Simulation summary

H$_{2}$SO$_{4}$-mediated Si–O bond hydrolysis in Si(OH)F$_{2}$–OSiH$_{3}$ (SiO$_{2}$ cluster model) in water, 3 extra explicit H2O, [preassociated etchant] = 1 M, associative mechanism
functional: PBE0-D3(BJ)/SMD//B3LYP-D4
remark: this method missed its lab check
Gibbs free energy of association of the separated reactants into the reactant complex at 25 °C: 12.6 kJ/mol
G$_{rel}$ of the 1st TS (forming Si–O bond, 25 °C, zero at separated reactants): 56.3 kJ/mol
ΔG(INT1, adduct) at 25 °C relative to separated reactants: 33.2 kJ/mol
G$_{rel}$ of the 2nd TS (2 H transfers, T = 25 °C, zero at isolated reactants): 47.3 kJ/mol
ΔG(IM2) relative to isolated reactants (adduct, T = 25 °C): 44.2 kJ/mol
Gibbs free energy change from the isolated reactants to transition state 3 (silicon–oxygen bond scission) at 25 °C: 47.6 kJ/mol

a-SiO$_{2}$ (normal density, bond-switching model), reaction Si-O + HF → Si-F + H-O of one molecule with one Si-O bond, at a typical Si–O–Si linkage of 157°, breaking bond 1.62 Å, target Si bonded to 4 O, leaving O to 2 Si
functional: rev-vdW-DF2 on r²SCAN+rVV10 geometries
remark: barely checked against measurements; the glass is a bond-switching model; probably about 0.2 eV too low, to judge by coupled cluster on molecules
reaction barrier measured from the free molecule and the empty glass: 1.23 eV
barrier to reaction from the molecule's energetically most favourable state beside the bond: 1.48 eV

reaction Cu(iPr-amd)* → Cu(CH3CH(CH2)NC(CH3)NCH(CH3)CH3)* + H* on Al-terminated θ-CuAl2(001) precovered with 6.6 CH3 per nm², 1.83 nm² cell, iPr-amd: N,N'-diisopropylacetamidinate
functional: rev-vdW-DF2
remark: this method missed its lab check on clean surfaces' barriers; the surface itself rearranges; the layer rearranges into a higher form than its reference, and a lower one may exist
barrier height from the adsorbed reactant to the transition state: 1.80 eV
energy of the activated complex relative to the reactant in the gas phase: -1.47 eV
transition-state energy relative to that on the clean surface, both referenced to the gas phase: 1.39 eV

the gas-phase dissociative ionization e⁻ + TiF3(OH) → TiF3⁺ + OH + 2 e⁻
functional: CCSD(T)//ωB97X-D3(BJ)
remark: not checked against measurements
reaction threshold energy from thermochemistry at 0 K: 14.06 eV

ionization equilibrium [Fe(OH)$_{2}$(H$_{2}$O)$_{4}$]⁺ ⇌ H⁺ + [Fe(OH)$_{3}$(H$_{2}$O)$_{3}$] in aqueous media
functional: PBE0-D3(BJ)/SMD//B3LYP-D4 with no outer waters and a literature proton hydration energy
remark: the same calculation in ωB97M-V/SMD missed its lab check; the method's mean absolute error on like measurements is 4.1 log units
acid dissociation constant (pKa) at 25 °C: 7.6

amorphous HfO$_{2}$ surface with an OH density of 6.7 nm⁻², MoCl5 adsorbed, A = 1.19 nm², P = 10 Pa
functional: transition-state theory on HSE06-D3(BJ)//r²SCAN+rVV10
remark: not checked against measurements; includes a rearrangement of the surface; one patch of a glass that a learned potential made
lg θ$_{eq}$ for molecular adsorption at 250 °C, with no reactions considered: 0.0

zinc blende gallium arsenide [F$\bar{4}$3m], point defect H$_{\mathrm{i}}$
functional: HSE06
highest stable charge state: 1 e
lowest stable charge state: -1 e

gaseous InHEt2, name: diethylhydridoindium
functional: B2GP-PLYP-D3(BJ)//ωB97X-D3(BJ)
remark: not checked against measurements
vertical ionization energy: 8.56 eV
adiabatic IE: 7.71 eV
EA_ad: 0.32 eV
VDE of the anion: 1.01 eV